Simulation summary

1. bare Ir(111), reaction O2 → O* + O* (dissociative adsorption), 1.02 nm² cell: rev-vdW-DF2//r²SCAN+rVV10 (remark: not checked against measurements; its electronic state is in doubt) reaction energy relative to the separated reactants -2.52 eV
2. polar orthorhombic (Pca21) ZrO2 with Al on 3.12% of the cation sites and V on 3.12% of the cation sites, stress-free, one quasi-random Zr30AlVO64 cell: r²SCAN+rVV10 unit-cell volume per cation site 33.79 Å^3, mean displacement of the anions along the polar axis from the cubic fluorite positions 0.246 angstrom
3. zinc-blende ZnSe (space group F-43m), Li on Zn's site next to a vacancy of Zn, charge -1, atom: Se with 1 Se at 2.43 Å and 2 Zn at 2.49 Å, 1.9 Å from the defect: r²SCAN ΔSCF (remark: such values missed their lab check, which had only other elements; less sure, as charge may have moved towards the hole) Se 3d core-level shift relative to the perfect crystal 0.19 eV, final-state contribution to the Se 3d core-level shift relative to the perfect crystal -0.23 eV
4. the product complex of the gas-phase ligand exchange SiCl2(CH3)2 + Al(CH3)3 → SiCl(CH3)3 + Al(CH3)2Cl, singlet: ωB97M-V//ωB97X-D3(BJ) (remark: not checked against measurements) relative enthalpy at 298 K (vs. separated reactants) -121.9 kJ/mol
5. Al2O3/Al0.25Ga0.75N(0001) stack, interstitial H (charge +1; 0.7 Å into the amorphous Al2O3 from the interface at the Ga face (0001) of Al0.25Ga0.75N; nearest its centre are H at 0.0 Å, H at 0.8 Å and O at 2.2 Å) in a stack: PBEsol on HSE06 geometries (remark: atoms' shifts narrowly missed their lab check; one small model of the interface; the glass has partly ordered; a bond of the stack has broken) initial-state N 1s BE with the defect minus that without it, for one atom 3.0 Å from the defect center 0.73 eV, initial-state O 1s BE with the defect minus that without it, for one atom 3.0 Å from the defect center 0.22 eV, initial-state Ga 2p BE with the defect minus that without it, for one atom 3.1 Å from the defect center 0.38 eV, initial-state Al 2p BE with the defect minus that without it, for one atom 3.2 Å from the defect center 0.34 eV, initial-state Al 2p BE with the defect minus that without it, for one atom 3.3 Å from the defect center 0.28 eV, initial-state O 1s BE with the defect minus that without it, for one atom 3.3 Å from the defect center 0.25 eV
6. 1T-HfS2 (space group No. 164), Bi on the Hf site: DD-RSH-CAM (remark: may be too shallow; a less sure level; this method missed its lab check on levels) no-phonon line energy for electron trapping by the defect in charge state 0 1.59 eV, reorganisation energy λ for electron capture by a centre of charge 0 0.30 eV, average phonon energy ⟨ħω⟩ for electron trapping at a defect of charge 0 32 meV, lower limit of the Huang-Rhys parameter for electron capture at q = 0 9.1, classical barrier for nonradiative electron capture in the 0 charge state 1.42 eV, emission peak energy for radiative electron capture in charge state 0 1.30 eV
7. sapphire (Al2O3), F on the O site paired with Cl on the O site, most stable geometry for each charge state: r²SCAN (remark: not checked against measurements) P_min (q = -2, E_F at VBM), lowest principal value of the elastic dipole tensor P_ij (P > 0 for expansion) 23.3 eV, middle eigenvalue of the elastic dipole tensor, charge state -2, E_F at the valence band maximum (positive for lattice expansion) 45.5 eV, highest elastic dipole principal value for the defect with charge -2, Fermi level at the top of the valence band (expansion positive) 67.5 eV
8. amorphous phase of In-Ga-Zn-O with 10:1:1 cation stoichiometry, O atom (neighbours In at 2.14 Å (which has 5 O), In at 2.15 Å (5 O), In at 2.26 Å (6 O), In at 2.40 Å (5 O); 2.37 Å from the defect) at an O vacancy (charge +2; the missing O was bonded to 4 In; nearest metals In at 2.1 Å, In at 2.2 Å, In at 2.5 Å, In at 2.6 Å and Zn at 3.4 Å), 1 eV smearing, energy calibration from the experimental ZnO peak position: r²SCAN with a full core hole (remark: such values missed their lab check; a learned potential made the glass) O K-edge absorption threshold (taken at a cross-section of 0.25 Mb) 531.03 eV, O K-edge XAS centroid (528–548 eV) 538.15 eV, 1st peak energy in O K-XANES (of 3 peaks) 533.0 eV, energy of the 2nd of 3 maxima in the oxygen K-edge X-ray absorption spectrum 538.7 eV, oxygen K-edge NEXAFS peak position (3rd peak out of 3) 543.8 eV
9. wurtzite GaN, K on the Ga site, charge +1, spin 3/2, about Cs symmetry, nucleus: Ga with 4 N at 1.93 to 1.95 Å, 1.95 Å from the atom with the most spin, mean of 2 alike: DD-PBE0 on HSE06 geometries (remark: a state with opposed spins is lower; the ground state is unsure; the isotropic part lacks core polarization) gallium-69 contact hyperfine constant -28.4 MHz, Ga-69 dipolar hyperfine constant A_dip (A∥ = A_iso + 2A_dip) 0.46 MHz
10. In_n (n = 3) on bare rutile-phase TiO2(110), no reaction with the surface: GGA-PBEsol (remark: the same calculation in r2SCAN+rVV10 missed its lab check; the program warned about an electronic state; depends on the slab's thickness) heaped or upright minus flat-lying energy difference 0.47 eV
11. ordered In0.75Al0.25As (space group No. 215), Au on the In site, chemically ordered alloy: r²SCAN+rVV10 with HSE06 band edges (remark: spin-orbit coupling matters here, and is left out; less sure for a partly filled d or f shell; a charge may not be stable) (-1/-2) defect level above the top of the valence band 1.02 eV, (-1/-2) defect level below the bottom of the conduction band 0.02 eV
12. amorphous In-Zn oxide (In:Zn = 1:2), Zn atom (bonded to 4 O; 3.10 Å from the defect) at interstitial H (charge -1; as a hydroxyl; nearest metals Zn at 2.5 Å, In at 2.8 Å, Zn at 2.9 Å, Zn at 3.1 Å and In at 3.1 Å): LAK on r²SCAN geometries (remark: such values missed their lab check; a learned potential made the glass; it may ionize in a larger cell; metals trap two of the electrons, and in HSE06 such forms are almost never as stable as charge +1) ⁶⁷Zn NMR quadrupolar coupling parameter C_Q -16.3 MHz
13. O-site C with added H close to the a-Al2O3/a-InGaZn4O7 interface, d_int = 0.3 Å (in a-Al2O3, from interface #1): HSE (remark: one site in one model; a metastable level; includes a wider rearrangement of the stack; this method missed its lab check) +4/+3 trap level above the valence band edge of amorphous InGaZn4O7 0.93 eV
14. P21/c Hf0.5Zr0.5O2 with 6.25% of the cations replaced by Sr and 6.25% by W, unstressed, disorder represented by a single Hf14Zr14Sr2W2O64 quasirandom cell: r²SCAN+rVV10 (remark: not checked against measurements) shortest edge length of the pseudo-cubic unit cell 5.136 angstrom, middle pseudocubic lattice parameter 5.234 angstrom, longest pseudocubic axis 5.281 angstrom
15. gaseous GeH(NMe2)2, name: bis(dimethylamido)hydridogermanium: binary-encounter-Bethe (BEB) theory on Hartree-Fock orbitals with an ωB97M-V threshold (remark: this method missed its lab check) maximum total electron-impact ionization cross section 19.2 Å²
16. HfZrO4 (space group Pc), S on O's site, on the O site with 2 Hf + 2 Zr neighbours at a mean 2.19 Å, net spin 0 μB at charge +6 and 1 μB at charge +5: r²SCAN (remark: it has rearranged away from the named sites; one charge is never the lowest (negative U); an unsure charge correction; a lower structure may be missing; this method missed its lab check) (+6/+5) defect level above the top of the valence band 2.12 eV, (+6/+5) defect level below the bottom of the conduction band 2.35 eV